Simulation summary

Cs2Sb4S7 [C2/c, No. 15] was studied in strained cells' stresses (r2SCAN+rVV10), where its longitudinal elastic stiffness given to AMSET equals 33 GPa. ordered Mg0.75Zn0.25S [P-43m, No. 215] was studied in HSE06, where its formation energy equals -1.4 eV/atom.